Simulation summary

Crystal & Space group & Theory & Arithmetic mean of the Voigt and Reuss shear moduli [GPa] & E_VRH [GPa] & Elastic modulus C11 [GPa] & Elastic modulus C12 [GPa] & Elastic modulus C13 [GPa] & Elastic modulus C33 [GPa] \\
\hline
mercury tin nitride HgSnN₂ & R3m, no. 160 & PET-MAD-S 1.6 (machine-learned potential) & 30.53 & 83.40 & 146.1 & 76.00 & 77.41 & 184.3 \\